With PET-MAD-S 1.6 (machine-learned potential), we obtain for substitutional In on the Pb site (In$_{\mathrm{Pb}}$) in rhombohedral PbCdS$_2$ (R-3m) (1 out of 7) a substitution energy of 0.17 eV.